Computed values

NiWO4 (P2/c), -1% biaxial strain in the (010) plane / DFT-PBEsol / magnetic moment: 0.33 μB per atom